crystal & symmetry & method & formation energy per atom [eV/atom] \\
\hline
BaCaInGa & F4̄3m & r²SCAN & -0.4 \\
KCr(CO₃)(PO₄) & P2₁ & r²SCAN+U & -2.1 \\